Simulation summary

r²SCAN+rVV10 shifted to the HSE06 gap run on trigonal YCdInCl₆ [P3̄1c, no. 163] finished: E_onset (direct absorption, α = 1/μm) = 3.98 eV, computed absorption threshold measured from the band-gap energy = 0.21 eV, E_onset (direct absorption, α = 10/μm) = 4.68 eV, direct absorption coefficient at 589 nm = 0.00 per μm, ideal solar cell efficiency η (thickness L = 0.5 μm, direct absorption) = 0.2 %
r2SCAN run on FeCo2RhN [P4/mmm] finished: interband ε2 at 0.5 eV = 47, interband ε2 at 0.75 eV = 37, interband ε2 at 1 eV = 31, interband ε2 at 1.25 eV = 30, interband ε2 at 1.5 eV = 27, interband ε2 at 2 eV = 21
HSE06 run on monoclinic FeBrF₃ [P2₁, no. 4] finished: largest magnitude of the magnetisation integrated over one Fe-centred atomic sphere = 3.87 Bohr magnetons, largest magnitude of the magnetisation integrated over one F-centred atomic sphere = 0.25 Bohr magnetons
r2SCAN run on monoclinic RhPt₃Cu [P2₁/m, no. 11] finished: Rh 4d projected DOS at the Fermi level (states/eV per Rh atom) = 1.90, Pt 5d projected DOS at the Fermi level (states/eV per Pt atom) = 1.18, Cu 3d projected DOS at the Fermi level (states/eV per Cu atom) = 0.36
r2SCAN run on hexagonal scandium (Sc) [P6₃/mmc, no. 194] finished: interband ε2 at 3 eV = 9.7, interband ε2 at 5 eV = 2.8
r2SCAN run on rhombohedral Pd₂AgSi₄ [R3̄m, no. 166] finished: ħω_p = 5.48 eV, √⟨v_F²⟩ = 7.51 ×10⁵ m/s, λ × ρ0 = 13.9 ×10⁻¹⁶ Ω m², ħω_p,min = 3.63 eV, max. plasma freq. = 6.20 eV, product of bulk resistivity and mean free path (ρ0λ) along the optimal axis = 11.0 ×10⁻¹⁶ Ω m²
r2SCAN run on FeAl2 [Fddd] finished: ΔEf = -0.23 eV atom⁻¹ [measured: FeAl2 (P-1): formation enthalpy -18.9 kcal/mol (298 K)]
r2SCAN run on Y6PdZn5 [Immm] finished: L* = 74, CIELAB a* = 1, CIELAB b* (+ yellow, − blue) = 2, CIELAB chroma C* = 2
r2SCAN run on orthorhombic KNa₂LiH₄ [Cmcm, no. 63] finished: ΔEf = -0.32 eV atom⁻¹
r²SCAN+rVV10 run on monoclinic K₂Tl₃AgBr₆ [C2/m, no. 12] finished: K 3p orbital occupancy per atom = 6.0, mean energy of the filled potassium 3p states measured from the valence band edge = -12.67 eV, Tl 6s orbital occupancy per atom = 1.9, mean energy of the filled thallium 6s states measured from the valence band edge = -3.89 eV, Tl 6p orbital occupancy per atom = 0.8, Ag 4d orbital occupancy per atom = 9.9
r2SCAN run on tetragonal MgBeGeO₄ [I4̄, no. 82] finished: Ge 4s orbital occupancy per atom = 0.6, mean energy of the filled germanium 4s states measured from the valence band edge = -6.71 eV, Ge 4p orbital occupancy per atom = 1.0, mean energy of the filled germanium 4p states measured from the valence band edge = -3.71 eV, O 2p orbital occupancy per atom = 5.1, mean energy of the filled oxygen 2p states measured from the valence band edge = -2.04 eV
r2SCAN run on tetragonal Ca₂Pt₃GeSi₄ [P4̄m2, no. 115] finished: average partial charge on calcium by Bader partitioning = 1.42 e, average partial charge on platinum by Bader partitioning = -1.85 e, average partial charge on germanium by Bader partitioning = -0.23 e, average partial charge on silicon by Bader partitioning = 0.73 e
r²SCAN+rVV10 run on monoclinic NaPdBr₅ [C2/c, no. 15] finished: energy above the hull (EAH) = 62 meV/atom, cohesive energy = 2.52 eV atom⁻¹, mass per unit volume = 4.58 g/cm^3
HSE06 run on orthorhombic thallium(I) orthovanadate (Tl₃VO₄) [Imm2, no. 44] finished: computed Eg^dir = 3.58 eV, computed band gap including spin-orbit coupling = 3.23 eV, computed smallest same-k valence-to-conduction gap with SOC = 3.44 eV
r2SCAN run on orthorhombic Y₂NiIrSi₄ [Amm2, no. 38] finished: ΔEf = -0.93 eV atom⁻¹
r2SCAN run on orthorhombic SrCaCu [Cmcm, no. 63] finished: magnitude of e²qQ/h at the Ca site = 1.58 MHz, highest Ca NQR frequency = 0.313 MHz, principal EFG component Vzz at the Cu site = 3.02 ×10²¹ V/m², EFG asymmetry (Cu) = 0.99, magnitude of e²qQ/h at the Cu site = 16.1 MHz, highest Cu NQR frequency = 9.25 MHz